Q: What does B2GP-PLYP-D3(BJ)//ωB97X-D3(BJ) give for the gas-phase dissociative electron attachment e⁻ + BMe2(SMe) → BMe2⁻ + SMe (remark: not checked against measurements)?
A: The E_th (thermochemical, 0 K) is 4.53 eV.

Task: estimate the RPBE//rev-vdW-DF2 result for Ti(CH3)Cl3 on the Si/Ti-terminated C54 TiSi2(131) surface (a < b < c setting) (remark: the same calculation in rev-vdW-DF2 missed its lab check on binding energies; some starts fell apart, so it may be short-lived).
Answer: adsorption Gibbs free energy ΔG_ads(T, p) at T = 200 °C and p = 10 Pa, harmonic approximation -0.01 eV, adsorption Gibbs free energy ΔG_ads(T, p) at T = 300 °C and p = 10 Pa, harmonic approximation 0.28 eV and adsorption Gibbs free energy ΔG_ads(T, p) at T = 400 °C and p = 10 Pa, harmonic approximation 0.58 eV

Task: estimate the PBEsol ΔSCF on r2SCAN+rVV10 geometries result for a C atom (bonded to 2 H, N and C; one of 3 alike) of intact adsorbed NEt3 on clean TiN(100) surface (coverage 0.86 × 10¹⁴ cm⁻²) (remark: its lab check passed, but had no case like this; the hole is probably overscreened in this small cell).
Answer: BE(C 1s) relative to the Fermi edge with single-line experimental calibration 287.04 eV

Task: estimate the PBEsol ΔSCF on r2SCAN+rVV10 geometries result for a Hf atom (in a molecule with no bond to the surface; bonded to 2 Cl and 10 C) of intact adsorbed HfCp2Cl2 on amorphous SiO2 surface at a coverage of 4.1 OH per nm² (coverage 0.69 × 10¹⁴ cm⁻²) (remark: not checked against measurements; one small patch, and a learned potential made the glass; the surface is metastable, as it has a lower form; less sure for a transition metal in a compound).
Answer: core-level Hf 4f7/2 binding-energy shift (relative to Hf bonded to 2 Cl and 10 C in gaseous HfCp2Cl2) -0.28 eV

Task: estimate the r2SCAN+rVV10//rev-vdW-DF2 result for an adlayer of OH on the Si-terminated (111) surface of CoSi2 (simulation cell of 1.12 nm² in the surface plane) (remark: not checked against measurements; the surface itself rearranges; lies above a mixture of thinner and denser layers in rev-vdW-DF2; may be far too high, as forms that rebuild the surface were set aside).
Answer: average formation energy per adsorbate with respect to H2O and H2 gases, 16.1 adsorbates/nm² -0.92 eV

Task: estimate the transition-state theory on rev-vdW-DF2//r2SCAN+rVV10 (no better than guessing on published processes) result for the initial uptake of HfCl4 after the inhibitor 3-hexyne (100 Pa; a layer with a one-molecule gap in each cell wherever it stays) on clean molybdenum (110) versus OH-terminated amorphous SiO2 (4.1 OH/nm²) (10 Pa precursor partial pressure) (remark: this method missed its lab check on sticking probabilities; first steps on ideal surfaces, not a film's selectivity; one patch of a glass that a learned potential made; the slab has a lower form; this approach missed its lab check on selectivity; uptake on Mo(110) is rough).
Answer: log10 of the relative uptake rate on Mo(110) versus SiO2 at 150 °C -3.9, log10 of the relative uptake rate on Mo(110) versus SiO2 at 250 °C -3.5 and log10 of the relative uptake rate on Mo(110) versus SiO2 at 350 °C -3.1

Q: What does r2SCAN+rVV10 give for a β-Ga2O3(-201) slab in vacuum (6 cation layers, bulk space group C2/m) (Miller indices referred to a 12.2 × 3.0 × 5.8 Å cell, 2×1 surface cell, 2 H2O adsorbed per 45 Å² cell on each surface) (remark: not checked against measurements; sensitive to the arrangement of H; the k-mesh can miss a band edge)?
A: The energy from the valence band maximum to the vacuum level (average of both surfaces) is 7.42 eV, the E_ea averaged over the two sides is 4.71 eV and the calculated band gap E_g (counting any surface states) is 2.71 eV.

Task: estimate the transition-state theory on HSE06-D3(BJ)//r2SCAN+rVV10 result for the reaction Si-H* + SiMe3(NMe2) → Si-NMe2* + SiHMe3 (SiMe3(NMe2) = (dimethylamino)trimethylsilane) on Si(110), with one H on each top Si atom (1.25 nm² cell, gas at 10 Pa) (remark: r2SCAN+rVV10 missed its lab check on sticking probabilities; with estimated vibrations).
Answer: lg(r_net / s⁻¹) per site, competing pathways excluded, T = 150 °C -25.4, lg(r_net / s⁻¹) per site, competing pathways excluded, T = 250 °C -21.1, lg(r_net / s⁻¹) per site, competing pathways excluded, T = 350 °C -18.1 and lg(r_net / s⁻¹) per site, competing pathways excluded, T = 450 °C -15.9

Q: What does rev-vdW-DF2 give for the reaction WO(CH3)F3* + H* → WOF3* + CH4* on W(110) (remark: this method missed its lab check)?
A: The barrier height from the separately adsorbed reactants is 1.20 eV.

Task: estimate the r2SCAN result for an O atom (neighbours Zn at 2.00 Å (which has 4 O), In at 2.05 Å (5 O), In at 2.10 Å (5 O); 2.54 Å from the defect) at an O vacancy holding one H (charge +1; as H on metal; the missing O was bonded to 2 In and 2 Zn; nearest metals Zn at 2.0 Å, Zn at 2.1 Å, In at 2.1 Å, In at 2.4 Å and Zn at 3.4 Å) in amorphous indium zinc oxide with an atomic In:Zn ratio of 1:2 (remark: not checked against measurements; a learned potential made the glass; without the cell's charged background, about 0.2 eV higher per unit of positive charge; with the core hole its sign may differ).
Answer: O 1s binding energy shift without final-state effects, relative to the O average in the defect-free film 0.00 eV and initial-state O 1s core-level binding energy shift relative to the same atom in the defect-free structure 0.62 eV

Q: What does r2SCAN+rVV10//rev-vdW-DF2 give for SiH* on Si-precovered Mo(110), 14.3 Si nm⁻² (simulation cell of 1.12 nm² in the surface plane) (remark: the same calculation in rev-vdW-DF2 missed its lab check on clean surfaces; the surface itself rearranges)?
A: The E_form using SiH4 gas and H2 gas as references is -0.40 eV and the change in adsorbate binding energy from the clean surface (positive = weakened, negative = strengthened) is 1.23 eV.

Task: estimate the r2SCAN result for an In atom (bonded to 4 O at 2.04 to 2.16 Å) in amorphous In-Ga-Zn-O (In:Ga:Zn = 2:1:1) (pristine, quenched model 3) (remark: such values missed their lab check, which had only other elements; a learned potential made the glass; the sign means little, as η is near 1).
Answer: indium-115 quadrupolar coupling C_Q -260 MHz and EFG asymmetry parameter η 0.96

Task: estimate the ωB97M-V//ωB97X-D3(BJ) result for gaseous BCl(PH3) (name: chloro(phosphine)boron) (remark: a ground state's spin is unsure; the neutral has a lower form).
Answer: electronic energy of the triplet state with respect to the singlet state 0.52 eV

Task: estimate the a collision-limit estimate on PBE0-D3(BJ) result for the gas-phase reaction Co(acnac)2 → Co(acnac) + acnac (acnac: 4-methylamino-3-penten-2-onato) (remark: not checked against measurements; a ground state's spin is unsure).
Answer: upper bound on log10(k∞/s⁻¹) at 200 °C -26.7, upper bound on log10(k∞/s⁻¹) at 300 °C -18.4 and upper bound on log10(k∞/s⁻¹) at 400 °C -12.6

Task: estimate the rev-vdW-DF2 result for pseudomorphic Zr on bare TaC(100) (remark: the same calculation in r2SCAN+rVV10 missed its lab check on wetting).
Answer: ΔE per atom for adding monolayer 1 from unstrained bulk metal (< 0 for wetting) -0.37 eV, ΔE per atom for adding monolayer 2 from unstrained bulk metal 0.00 eV, ΔE per atom for adding monolayer 3 from unstrained bulk metal -0.02 eV, formation energy of the first monolayer per unit area, from the bulk metal and the bare substrate -0.59 J/m2 and first-layer binding energy per atom with respect to isolated gas-phase atoms (positive if bound) 6.72 eV

Task: estimate the PBE0-D3(BJ)//ωB97X-D3(BJ) result for the gas-phase ion-pair formation e⁻ + IrMeF → IrF⁻ + CH3⁺ + e⁻ (remark: not checked against measurements; a ground state's spin is unsure).
Answer: E_th (thermochemical, 0 K) 11.12 eV